DFT results

formula	symmetry	system	functional	result	measured
diantimony trioxide (Sb₂O₃)	P4̄2₁c	-	r²SCAN	density 5.409 g/cm³; mean distance to the nearest neighbour 1.988 Å; lattice constant a 8.093 Å; lattice constant c 5.465 Å; mean distance from the Sb site to its 5 nearest neighbours 2.325 Å	Sb2O3 (orthorhombic (valentinite), Pccn): density = 5.67 g/cm³ (298 K)
Ca₂Pd₃Si	R3̄m	+2% biaxial strain in the (11-20) plane, other dimensions held	PET-OMat-S (machine-learned potential)	energy relative to the unstrained cell 9.488 meV/atom; mean in-plane stress, positive in tension 3.899 GPa	-